| Formula | Space group | Functional | Theoretical density [g cm⁻³] | E_hull (compound itself excluded from the hull) [meV/atom] | E_coh [eV per atom] | Density of states at the Fermi energy [per eV per atom] |
|---|---|---|---|---|---|---|
| CaAlSn5 | C2/m | DFT-r2SCAN | 5.01 | 42 | 3.33 | 0.10 |